{"formula": "Pt2Si2Sb", "sg": "P63/mmc", "xc": "r2SCAN", "mass per unit volume [g cm⁻³]": 10.46, "signed distance to the hull of all other phases (positive above) [meV per atom]": 117, "cohesive energy [eV/atom]": 5.12, "Fermi-level density of states [per eV per atom]": 0.33}
{"formula": "GdCd₅", "sg": "Cmmm", "xc": "r2SCAN", "mass per unit volume [g cm⁻³]": 8.63, "signed distance to the hull of all other phases (positive above) [meV per atom]": 33, "cohesive energy [eV/atom]": 1.76, "Fermi-level density of states [per eV per atom]": 0.39}
{"formula": "Sc₃Mg₃In₂", "sg": "Pm", "xc": "r2SCAN+rVV10", "mass per unit volume [g cm⁻³]": 4.12, "signed distance to the hull of all other phases (positive above) [meV per atom]": 27, "cohesive energy [eV/atom]": 3.23, "Fermi-level density of states [per eV per atom]": 0.61}
{"formula": "NaZnGe", "sg": "Imm2", "xc": "r2SCAN", "mass per unit volume [g cm⁻³]": 4.61, "signed distance to the hull of all other phases (positive above) [meV per atom]": 21, "cohesive energy [eV/atom]": 2.29, "Fermi-level density of states [per eV per atom]": 0.26}
{"formula": "AgMg2InSe4", "sg": "Cm", "xc": "r2SCAN+rVV10", "mass per unit volume [g cm⁻³]": 4.56, "signed distance to the hull of all other phases (positive above) [meV per atom]": 36, "cohesive energy [eV/atom]": 3.48}
{"formula": "B1 holmium monoantimonide", "case": "NSP calculation", "xc": "r2SCAN+rVV10", "mass per unit volume [g cm⁻³]": 8.26, "Fermi-level density of states [per eV per atom]": 0.114}
{"formula": "Ba2AuScO4", "sg": "P4/mmm", "xc": "r2SCAN", "mass per unit volume [g cm⁻³]": 6.79, "signed distance to the hull of all other phases (positive above) [meV per atom]": -41, "cohesive energy [eV/atom]": 5.62}
{"formula": "orthorhombic dysprosium orthochromite", "experiment": "density 7850 kg/m³", "xc": "r2SCAN", "mass per unit volume [g cm⁻³]": 8.02, "signed distance to the hull of all other phases (positive above) [meV per atom]": -69}
{"formula": "Er5P4S", "sg": "I4/m", "xc": "r2SCAN", "mass per unit volume [g cm⁻³]": 7.61, "signed distance to the hull of all other phases (positive above) [meV per atom]": -1, "Fermi-level density of states [per eV per atom]": 0.17}
{"formula": "La₃CoGe₃", "sg": "C2/m", "xc": "PBEsol", "mass per unit volume [g cm⁻³]": 7.15, "signed distance to the hull of all other phases (positive above) [meV per atom]": 54, "Fermi-level density of states [per eV per atom]": 0.94}
{"formula": "LaPd₃Pt₂", "sg": "Cmmm", "xc": "r2SCAN", "mass per unit volume [g cm⁻³]": 12.70, "signed distance to the hull of all other phases (positive above) [meV per atom]": -3, "cohesive energy [eV/atom]": 5.32, "Fermi-level density of states [per eV per atom]": 0.77}
{"formula": "SmCu₂Si₂", "sg": "I4/mmm", "xc": "r2SCAN", "mass per unit volume [g cm⁻³]": 6.92, "signed distance to the hull of all other phases (positive above) [meV per atom]": -88, "Fermi-level density of states [per eV per atom]": 0.24}